DFT results

According to OFR2, Ti₂WAl₉ (space group Fmmm, No. 69) has a density of states within about 0.4 eV of the Fermi level of 0.293 states/eV per atom. According to PBEsol, a neutral Ag vacancy in AuAgBiSe3 (space group P21/m) (24-atom cell) (remark: doubtful: the cells may differ in a second way, such as a distortion that only some of them made, so their differences needn't come from the stated change) has a density of states within about 0.4 eV of the Fermi level of 0.216 states/eV per atom.